Sr2Y2CuAgO8 [Amm2, orthorhombic] was studied in r²SCAN, where its enthalpy of formation equals -2.3 eV/atom.
YGaSiGe [P4/mmm, tetragonal] was studied in GGA-PBEsol, where its enthalpy of formation equals -0.5 eV/atom.